Calculated properties

1. reaction Ti(cyclo[CCHCHCHCHCH])(C6H6)* → Ti(C6H6)* + cyclo[CCHCHCHCHCH]* on Si-terminated C54-TiSi2(111): harmonic transition-state theory on r2SCAN+rVV10//rev-vdW-DF2 (remark: the same calculation in rev-vdW-DF2 missed its lab check on barriers; the saddle has no imaginary mode on a rigid slab) log10 of the forward rate constant in s⁻¹ at 200 °C 8.3, log10 of the forward rate constant in s⁻¹ at 300 °C 9.0, log10 of the forward rate constant in s⁻¹ at 400 °C 9.6, log10 of the reverse rate coefficient in s⁻¹ per surface site at 300 °C, for unit coverages of the reacting species -0.2
2. low-density non-crystalline InGaZnO$_{4}$ (mass density 4.75 g/cm³), Ga atom (with a share of the trapped electrons; neighbours O at 1.80 and 1.93 Å; nearest metal In at 2.66 Å; 1.65 Å from the defect) at an O vacancy holding one H (charge -1; as H on metal; the missing O was bonded to 1 In and 2 Ga; nearest metals Ga at 1.6 Å, Ga at 1.8 Å, In at 2.3 Å, Zn at 3.2 Å and Zn at 3.2 Å): r2SCAN ΔSCF (remark: not checked against measurements; a learned potential made the glass; metals trap two of the electrons, and in HSE06 such forms are almost never as stable as charge +1; without the cell's charged background, about 0.2 eV higher per unit of positive charge) E$_{B}$(Ga 2p) − ⟨E$_{B}$(Ga 2p, defect-free film)⟩ -0.03 eV
3. a single Ta adatom on Ru(0001), unreacted with the surface: r2SCAN+rVV10 (remark: this method missed its lab check) single-atom adsorption strength relative to the gas-phase atom (higher = more strongly bound) 8.05 eV
4. atomic O adsorbed on hydroxylated bixbyite In2O3(111), with 3.4 bridging OH per nm², coverage 0.56 per nm²: RPBE-D3//r2SCAN+rVV10 (remark: not checked against measurements; a bond of the surface opens) adsorption energy (negative if bound) -2.05 eV, adsorption energy relative to ½ O$_{2}$ 0.84 eV
5. *SiCl$_{3}$ → *SiCl$_{2}$ + *Cl on the Co/Si-terminated CoSi$_{2}$(110) facet: harmonic transition-state theory on optB88-vdW//rev-vdW-DF2 (remark: the same calculation in rev-vdW-DF2 missed its lab check on barriers) log10 of the forward rate constant in s⁻¹ at 200 °C 10.6, log10 of the forward rate constant in s⁻¹ at 300 °C 11.0, log10 of the forward rate constant in s⁻¹ at 400 °C 11.2, log10 of the reverse rate coefficient in s⁻¹ per surface site at 300 °C, for unit coverages of the reacting species 10.9
6. methylated amorphous SiO2 (a model of SiOCH), with 2.8 Si-CH3 and 1.4 OH per nm², carrying the product of O-H* + Ru(cymene)(chd) → O-Ru(cymene)(chd·H)*, reaction Ru(cymene)(chd·H)* + H2 → Ru(chd·H)(H2)* + cymene (with further changes of bonds), cell footprint 1.45 nm²: r2SCAN+rVV10 (remark: not checked against measurements; a lower path may exist; one patch of a glass that a learned potential made; the slab may have a lower form) reaction barrier from the adsorbed state 1.38 eV, saddle-point energy relative to the isolated reactants 1.30 eV
7. unsupported (0001) slab of corundum-type α-Al$_{2}$O$_{3}$ (space group R$\bar{3}$c) containing 8 cation layers, indices for (a, b, c) = (4.8, 4.8, 13.0) Å, 3 H$_{2}$O(ads) per 20 Å² on each side: r2SCAN+rVV10 (remark: not checked against measurements) interlayer spacing between cation layers 1 and 2 (numbered from the surface, averaged over both faces) 2.092 Å, interlayer spacing between cation layers 2 and 3 (numbered from the surface, averaged over both faces) 2.227 Å, interlayer spacing between cation layers 3 and 4 (numbered from the surface, averaged over both faces) 2.153 Å, interlayer spacing between cation layers 4 and 5 (numbered from the surface, averaged over both faces) 2.159 Å
8. GaN, Ca$_{Ga}$–V$_{N}$ pair, spin state with total moment 1 μB for defect charge +1 and 0 μB for defect charge 0: HISS configuration coordinate displacement ΔQ for the +1/0 transition 3.91 amu^½ Å, largest shift in atomic position between the relaxed +1 and 0 charge states 0.29 Å